First-principles data

* Pb2SrCaTe4 (P2/m, no. 10): rev-vdW-DF2 calculated VBM–CBM gap 1.47 eV
* YHfSb(001) (P4/nmm, no. 129), 8.1 Å film: r2SCAN+rVV10 calculated VBM–CBM gap 0.00 eV
* RuPt4Pd(110) (P4/mmm, no. 123), 7.7 Å film: HSE06 calculated VBM–CBM gap 0.00 eV
* YPd2Sb(11-20) (P63/mmc, no. 194), 11.3 Å film: r²SCAN calculated VBM–CBM gap 0.00 eV
* In3Al2PSb4(11-20) (R3m, no. 160), 8.8 Å film: HSE06 calculated VBM–CBM gap 1.49 eV
* Hf4C2AsSe (P-6m2), (11-20) surface, 8.5 Å film: HSEsol calculated VBM–CBM gap 0.00 eV
* Zr4NbPd3 (P4/mmm), (110) surface, 12.0 Å film: HSEsol calculated VBM–CBM gap 0.00 eV
* SiSe2 (P-4m2, no. 115), nanosheet, 3 layers: LDA (VWN) calculated VBM–CBM gap 0.89 eV [experiment: bulk SiSe2 (phase not stated): band gap 2.4 eV]